DFT results

Calculations on KLiThS3 in Cmcm with r²SCAN+rVV10 yield an elastic constant C44 of 6.4 GPa, an elastic constant C55 of 31.6 GPa and an elastic constant C66 of 18.3 GPa.
Calculations on C₁₂H₁₁N₃O₂ in P1̄, triclinic with r²SCAN+rVV10 yield an elastic constant C24 of 0.5 GPa, an elastic constant C25 of -2.6 GPa, an elastic constant C26 of 0.5 GPa, an elastic constant C34 of 2.4 GPa, an elastic constant C35 of -2.4 GPa and an elastic constant C36 of -5.2 GPa.
With r²SCAN+U, we obtain for Nd₂Co(SO₄)₂(TeO₃)₂ in P1̄, triclinic an elastic constant C24 of -1.8 GPa, an elastic constant C25 of -7.9 GPa, an elastic constant C26 of -3.6 GPa, an elastic constant C34 of 9.9 GPa, an elastic constant C35 of -3.9 GPa and an elastic constant C36 of 10.3 GPa.
Calculations on TlPrMo₂O₈ in P4/nnc, tetragonal with DFT (r2SCAN) yield an elastic constant C11 of 76.0 GPa, an elastic constant C12 of 25.8 GPa, an elastic constant C13 of 42.8 GPa, an elastic constant C33 of 99.2 GPa, an elastic constant C44 of 36.3 GPa and an elastic constant C66 of 23.1 GPa.
Calculations on Sr₂MnGaS₅ in P1, triclinic with DFT (r2SCAN) yield an elastic constant C11 of 100 GPa, an elastic constant C12 of 26.2 GPa, an elastic constant C13 of 25.6 GPa, an elastic constant C22 of 77.0 GPa, an elastic constant C23 of 40.0 GPa and an elastic constant C33 of 66.8 GPa.
With r²SCAN+rVV10, we obtain for CuF₂·2H₂O in C2/m, monoclinic an elastic constant C11 of 49.7 GPa, an elastic constant C12 of 46.5 GPa, an elastic constant C13 of 43.5 GPa, an elastic constant C22 of 119 GPa, an elastic constant C23 of 61.8 GPa and an elastic constant C33 of 98.4 GPa.
With DFT (r2SCAN), we obtain for PdGeSbO₆ in C2/c, monoclinic an elastic constant C46 of -11.5 GPa.
Calculations on NbRh in Pmma, orthorhombic with DFT (r2SCAN) yield an elastic constant C44 of 38.7 GPa, an elastic constant C55 of 59.7 GPa and an elastic constant C66 of 62.0 GPa.
Calculations on Li₆Nb₂O₇ in P1̄, triclinic with DFT (r2SCAN) yield an elastic constant C11 of 212 GPa, an elastic constant C12 of 62.5 GPa, an elastic constant C13 of 37.7 GPa, an elastic constant C22 of 254 GPa, an elastic constant C23 of 42.4 GPa and an elastic constant C33 of 216 GPa.
Calculations on Ti3Te2 in I4/mmm with r²SCAN+rVV10 yield an elastic constant C11 of 154 GPa, an elastic constant C12 of 63.0 GPa, an elastic constant C13 of 9.7 GPa, an elastic constant C33 of 54.6 GPa, an elastic constant C44 of 16.5 GPa and an elastic constant C66 of 73.0 GPa.
With r²SCAN+U, we obtain for HoMn2O5 in Pbam an elastic constant C44 of 103 GPa, an elastic constant C55 of 89.7 GPa and an elastic constant C66 of 83.1 GPa.
Calculations on Ba₁₂Sr₆Mg in R3̄, rhombohedral with DFT (r2SCAN) yield an elastic constant C11 of 18.6 GPa, an elastic constant C12 of 7.3 GPa, an elastic constant C13 of 4.3 GPa, an elastic constant C33 of 14.6 GPa, an elastic constant C44 of 3.1 GPa and an elastic constant C14 of -1.8 GPa.
Calculations on SrMnTa2N4 in Cmcm with DFT (r2SCAN) yield an elastic constant C44 of 114 GPa, an elastic constant C55 of 115 GPa and an elastic constant C66 of 148 GPa.
Calculations on Mn(C3H6O)2(SCN)2 in P-1 with r²SCAN+rVV10 yield an elastic constant C24 of -0.8 GPa, an elastic constant C25 of -0.3 GPa, an elastic constant C26 of 1.3 GPa, an elastic constant C34 of 0.2 GPa, an elastic constant C35 of 1.5 GPa and an elastic constant C36 of -0.9 GPa.
With DFT (r2SCAN), we obtain for AgGa₄Sn in C2/m, monoclinic an elastic constant C44 of 14.2 GPa, an elastic constant C55 of 12.4 GPa, an elastic constant C66 of 5.8 GPa, an elastic constant C15 of -15.3 GPa, an elastic constant C25 of 3.9 GPa and an elastic constant C35 of 7.4 GPa.
With r²SCAN+U, we obtain for GaVF₄ in C2/c, monoclinic an elastic constant C44 of 46.2 GPa, an elastic constant C55 of 24.3 GPa, an elastic constant C66 of 25.9 GPa, an elastic constant C15 of 6.0 GPa, an elastic constant C25 of -2.5 GPa and an elastic constant C35 of -9.9 GPa.
With DFT (r2SCAN), we obtain for Pd₄AuSn in C2/m, monoclinic an elastic constant C44 of 65.4 GPa, an elastic constant C55 of 40.1 GPa, an elastic constant C66 of 59.0 GPa, an elastic constant C15 of 20.5 GPa, an elastic constant C25 of 1.8 GPa and an elastic constant C35 of -10.0 GPa.
With DFT (r2SCAN), we obtain for ThCd2 in P6/mmm an elastic constant C11 of 135 GPa, an elastic constant C12 of 46.0 GPa, an elastic constant C13 of 49.3 GPa, an elastic constant C33 of 93.4 GPa and an elastic constant C44 of 38.5 GPa.
Calculations on Y₂ScHfP₄ in P2/m, monoclinic with DFT (r2SCAN) yield an elastic constant C44 of 91.8 GPa, an elastic constant C55 of 91.7 GPa, an elastic constant C66 of 74.8 GPa, an elastic constant C15 of -23.5 GPa, an elastic constant C25 of 23.2 GPa and an elastic constant C35 of -0.8 GPa.
With r²SCAN+rVV10, we obtain for As₂TeSe₆ in C2/m, monoclinic an elastic constant C44 of 13.5 GPa, an elastic constant C55 of 22.7 GPa, an elastic constant C66 of 23.6 GPa, an elastic constant C15 of 8.5 GPa, an elastic constant C25 of 9.4 GPa and an elastic constant C35 of 17.7 GPa.
With r²SCAN+U, we obtain for 6H-A phase of Ba₃NiSb₂O₉ an elastic constant C11 of 204 GPa, an elastic constant C12 of 76.3 GPa, an elastic constant C13 of 62.8 GPa, an elastic constant C33 of 236 GPa and an elastic constant C44 of 36.8 GPa.
Calculations on LiAc₃Cr₂O₉ in C2, monoclinic with r²SCAN+U yield an elastic constant C46 of 7.8 GPa.
Calculations on Sb₂TeS₂ in C2/m, monoclinic with r²SCAN+rVV10 yield an elastic constant C11 of 29.4 GPa, an elastic constant C12 of 14.1 GPa, an elastic constant C13 of 7.6 GPa, an elastic constant C22 of 73.1 GPa, an elastic constant C23 of 9.5 GPa and an elastic constant C33 of 23.0 GPa.
With DFT (r2SCAN), we obtain for CsLa(SO₄)₂ in P2₁/c, monoclinic an elastic constant C46 of -2.2 GPa.
Calculations on BaLa(BO₃)₂ in C2/c, monoclinic with DFT (r2SCAN) yield an elastic constant C11 of 96.1 GPa, an elastic constant C12 of 82.9 GPa, an elastic constant C13 of 51.9 GPa, an elastic constant C22 of 123 GPa, an elastic constant C23 of 30.8 GPa and an elastic constant C33 of 121 GPa.
With DFT (r2SCAN), we obtain for Y2PdCuGa4 in Amm2 an elastic constant C44 of 48.7 GPa, an elastic constant C55 of 63.6 GPa and an elastic constant C66 of 86.2 GPa.
With DFT (r2SCAN), we obtain for Sr3IrSn3 in C2/m an elastic constant C46 of 5.8 GPa.
Calculations on ZrIr₅ in Cmmm, orthorhombic with DFT (r2SCAN) yield an elastic constant C11 of 497 GPa, an elastic constant C12 of 222 GPa, an elastic constant C13 of 220 GPa, an elastic constant C22 of 478 GPa, an elastic constant C23 of 213 GPa and an elastic constant C33 of 500 GPa.
With DFT (r2SCAN), we obtain for CaPd₄P₂ in Cmmm, orthorhombic an elastic constant C11 of 195 GPa, an elastic constant C12 of 121 GPa, an elastic constant C13 of 71.5 GPa, an elastic constant C22 of 207 GPa, an elastic constant C23 of 123 GPa and an elastic constant C33 of 191 GPa.
With DFT (r2SCAN), we obtain for SrZnOSe in Pnma an elastic constant C44 of 38.4 GPa, an elastic constant C55 of 25.3 GPa and an elastic constant C66 of 18.3 GPa.
With DFT (r2SCAN), we obtain for Y₃Au₄Al₄ in Immm, orthorhombic an elastic constant C44 of 43.3 GPa, an elastic constant C55 of 42.5 GPa and an elastic constant C66 of 74.9 GPa.
With r²SCAN+U, we obtain for CaLa2MnO6 in R-3 an elastic constant C15 of -16.0 GPa.